According to HSE06, a (112̄0)-oriented surface of HgS₂SeZn₂ (P3m1) (d_slab = 4.0 Å) has an IP of 6.5 eV.